Computed values

compound & case & theory & remark & result \\
\hline
a free-standing (010) film of 6 cation layers cut from polar orthorhombic (Pca21) HfO2 & polar axis c, 1×2 cell, bare & LDA on r2SCAN+rVV10 geometries & not checked against measurements & surface formation energy (mean of both faces) 2.13 J/m^2; relative energy ΔE referenced to monoclinic P21/c bulk 632.4 meV per cation; total energy of the corresponding bulk phase relative to the bulk m-phase (P21/c) 48.6 meV per cation; vacuum-level difference ΔE_vac between the two sides (absolute value) 0.00 eV \\
free-standing (100) slab of tetragonal (P42/nmc) ZrO2 with 12 cation layers & clean slab, indexed to a 3.6 × 3.6 × 5.2 Å bulk cell & LDA on r2SCAN+rVV10 geometries & not checked against measurements & surface formation energy (mean of both faces) 1.53 J/m^2; relative energy ΔE referenced to monoclinic P21/c bulk 352.8 meV per cation; total energy of the corresponding bulk phase relative to the bulk m-phase (P21/c) 54.7 meV per cation; vacuum-level difference ΔE_vac between the two sides (absolute value) 0.01 eV \\
free-standing Hf0.5Zr0.5O2 slab (parent phase: polar orthorhombic Pca21, orientation: (011), cation layers: 8) & polar axis c, Hf and Zr in alternate planes, at +1.5% biaxial strain, with 1 × (OH⁻ added on the positive face and H⁺ added on the negative face) per 39 Å² cell & one-shot HSE06 on r2SCAN+rVV10 orbitals and geometries & not checked against measurements & surface formation energy (mean of both faces, relative to the equally strained crystal and free H2O at 0 K) 1.12 J/m^2; energy relative to the bulk monoclinic (P21/c) phase without strain and free H2O at 0 K 419.2 meV per cation; parent-crystal energy at the film's strain, referenced to the bulk monoclinic P21/c phase at zero strain 82.8 meV per cation \\